Simulation summary

Crystal; Symmetry; Functional; Result
RbFe2SnBr8; No. 1; r²SCAN+U+rVV10; "mean Bader effective charge QB of Rb 0.87 e; mean Bader effective charge QB of Fe 1.31 e; mean Bader effective charge QB of Sn 1.21 e; mean Bader effective charge QB of Br -0.59 e"
TiSnNbO6; No. 163; r²SCAN+U; "mean Bader effective charge QB of Ti 2.29 e; mean Bader effective charge QB of Sn 2.43 e; mean Bader effective charge QB of Nb 2.74 e; mean Bader effective charge QB of O -1.24 e"
C7H7N3; No. 29; r²SCAN+rVV10; "mean Bader effective charge QB of C 0.27 e; mean Bader effective charge QB of H 0.28 e; mean Bader effective charge QB of N -1.29 e"
TiRhPt2; No. 123; r2SCAN; "mean Bader effective charge QB of Ti 1.65 e; mean Bader effective charge QB of Rh -0.28 e; mean Bader effective charge QB of Pt -0.69 e"
RbCu2HgCl6; P-1; r²SCAN+U+rVV10; "mean Bader effective charge QB of Rb 0.88 e; mean Bader effective charge QB of Cu 0.82 e; mean Bader effective charge QB of Hg 0.87 e; mean Bader effective charge QB of Cl -0.56 e"
Na6Co(SO4)4·4H2O; No. 2; r²SCAN+U; "mean Bader effective charge QB of Na 0.90 e; mean Bader effective charge QB of Co 1.47 e; mean Bader effective charge QB of H 0.64 e; mean Bader effective charge QB of S 4.07 e; mean Bader effective charge QB of O -1.41 e"
La8MgAg2; No. 12; r2SCAN; "mean Bader effective charge QB of La 0.47 e; mean Bader effective charge QB of Mg -0.73 e; mean Bader effective charge QB of Ag -1.52 e"
SrZr4(AsO4)6; No. 148; r2SCAN; "mean Bader effective charge QB of Sr 1.73 e; mean Bader effective charge QB of Zr 2.79 e; mean Bader effective charge QB of As 2.92 e; mean Bader effective charge QB of O -1.27 e"
LaCoRhSn2; No. 129; r2SCAN; "mean Bader effective charge QB of La 1.55 e; mean Bader effective charge QB of Co -0.56 e; mean Bader effective charge QB of Rh -0.80 e; mean Bader effective charge QB of Sn -0.10 e"
NiPt7Cu4; P-3m1; r2SCAN; "mean Bader effective charge QB of Ni 0.44 e; mean Bader effective charge QB of Pt -0.26 e; mean Bader effective charge QB of Cu 0.35 e"
Na5Pr4Si4O16F; No. 82; r2SCAN; "mean Bader effective charge QB of Na 0.89 e; mean Bader effective charge QB of Pr 2.28 e; mean Bader effective charge QB of Si 3.29 e; mean Bader effective charge QB of O -1.62 e; mean Bader effective charge QB of F -0.86 e"
NaH2PO4·H2O; No. 33; r2SCAN; "mean Bader effective charge QB of Na 0.91 e; mean Bader effective charge QB of H 0.64 e; mean Bader effective charge QB of P 3.87 e; mean Bader effective charge QB of O -1.47 e"
cuprous bromide-IV; -; r²SCAN+rVV10; "mean Bader effective charge QB of Cu 0.48 e; mean Bader effective charge QB of Br -0.48 e"
K2FeGeTe4; No. 121; r²SCAN+rVV10; "mean Bader effective charge QB of K 0.79 e; mean Bader effective charge QB of Fe 0.77 e; mean Bader effective charge QB of Ge 0.44 e; mean Bader effective charge QB of Te -0.70 e"
V6W3Ru; No. 11; r2SCAN; "mean Bader effective charge QB of V 0.67 e; mean Bader effective charge QB of W -0.87 e; mean Bader effective charge QB of Ru -1.42 e"
Sr3MgIrO6; No. 167; r2SCAN; "mean Bader effective charge QB of Sr 1.58 e; mean Bader effective charge QB of Mg 1.74 e; mean Bader effective charge QB of Ir 1.59 e; mean Bader effective charge QB of O -1.35 e"
Co9Ge4B2; I-42m; r2SCAN; "mean Bader effective charge QB of Co 0.03 e; mean Bader effective charge QB of Ge 0.07 e; mean Bader effective charge QB of B -0.29 e"
silver tellurate; No. 70; r2SCAN; "mean Bader effective charge QB of Ag 0.73 e; mean Bader effective charge QB of Te 3.07 e; mean Bader effective charge QB of O -1.13 e"
HfFeIr; No. 74; r2SCAN; "mean Bader effective charge QB of Hf 1.63 e; mean Bader effective charge QB of Fe 0.10 e; mean Bader effective charge QB of Ir -1.73 e"
Ti2FeIr2AuAl2; No. 115; r2SCAN; "mean Bader effective charge QB of Ti 1.49 e; mean Bader effective charge QB of Fe -0.54 e; mean Bader effective charge QB of Ir -2.45 e; mean Bader effective charge QB of Au -1.33 e; mean Bader effective charge QB of Al 1.89 e"
Ba3V2O3S4; No. 173; r2SCAN; "mean Bader effective charge QB of Ba 1.56 e; mean Bader effective charge QB of V 1.81 e; mean Bader effective charge QB of O -1.13 e; mean Bader effective charge QB of S -1.22 e"
LaRh3BAs; Cmcm; r2SCAN; "mean Bader effective charge QB of La 1.61 e; mean Bader effective charge QB of Rh -0.49 e; mean Bader effective charge QB of B 0.13 e; mean Bader effective charge QB of As -0.28 e"
GaAlO2; R-3m; r2SCAN; "mean Bader effective charge QB of Ga 0.67 e; mean Bader effective charge QB of Al 2.59 e; mean Bader effective charge QB of O -1.63 e"
Cs3HTe; No. 221; r²SCAN+rVV10; "mean Bader effective charge QB of Cs 0.74 e; mean Bader effective charge QB of H -0.74 e; mean Bader effective charge QB of Te -1.48 e"